Computed values

We ran HSE06 on an O vacancy near the interface of GeO2 on Ge(111) (3.0 Å into the amorphous GeO2 from interface 1, at a site bonded to 2 Ge) (remark: one site in one model; a metastable level; not converged with the cell's size; this method missed its lab check) and found that its trap energy ET − EV for the +2/+1 transition, referenced to the Ge valence band is 0.04 eV, its EC − Et (+2/+1, Ge) is 0.63 eV, its (+2/+1) charge transition level above the a-GeO₂ VBM is 3.42 eV and its trap depth below the conduction band of amorphous GeO₂, +2/+1 transition is 1.76 eV.
We ran HSE06 on interstitial H near the interface of pseudomorphic Ge on Si(001) (7.3 Å deep in the Ge from interface 1, bonds to 2 Ge at charge +1 vs. 1 Ge at charge -1) (remark: one site in one model; one charge is only metastable; a charge may be bound only by the small cell; this method missed its lab check) and found that its trap energy ET − EV for the 0/-1 transition, referenced to the Ge valence band is -0.25 eV, its EC − Et (0/-1, Ge) is 0.69 eV, its trap energy ET − EV for the 0/-1 transition, referenced to the Si valence band is 0.71 eV and its EC − Et (0/-1, Si) is 0.41 eV.